## ZrHfSrBaO$_{6}$ (No. 47)
r2SCAN meta-GGA results
formation energy from the elements: -3.60 eV per atom

## ordered In$_{0.5}$Ga$_{0.5}$Te, 2D sheet
DFT (PBE) results
direction-averaged hole mass m$_{h}$ (harmonic mean): 2.411 m₀

## ordered Si$_{0.5}$Ge$_{0.5}$ (No. 156)
r2SCAN meta-GGA results
remark: doubtful: it includes the strain energy of another functional's geometry
formation energy from the elements: 0.01 eV per atom

## Ga$_{4}$Mo (No. 71)
WC results
remark: doubtful
average DOS within approximately ±0.2 eV of the Fermi level: 0.245 states/eV per atom

## Al$_{3}$Ga$_{3}$In$_{2}$N$_{8}$ (No. 6)
DFT (PBEsol) results
direction-averaged hole mass m$_{h}$ (harmonic mean): 0.607 m₀

## AlGaSe$_{3}$ (No. 12), 0.5 GPa
HSE06@PBE results
computed E$_{g}$ (direct): 0.958 eV

## NbTaLi$_{2}$O$_{6}$ (No. 107), -0.75% (001) biaxial strain
GW (G₀W₀@PBE) results
computed band gap E$_{g}$: 3.70 eV

## SnZnO$_{2}$ (No. 99)
PBE+D3(BJ) results
remark: doubtful
electron effective mass: 0.32 m₀

## Al$_{3}$Ni$_{2}$Pt (No. 42), uniaxially strained by -2.4% along [100]
DFT (PBEsol) results
volume: 13.2 A^3/atom

## GaSb (R-3m)
DFT (PBE) results
volume: 30.9 A^3/atom

## CdCu$_{2}$GeSe$_{4}$ (No. 121)
DFT (PBE) results
frequency of the lowest Γ-point optical mode (negative values denote imaginary frequencies): 46.23 cm⁻¹

## ordered ZnS$_{0.75}$Se$_{0.25}$ (No. 156)
PET-OMAD-S (machine-learned potential) results
volume: 20.0 A^3/atom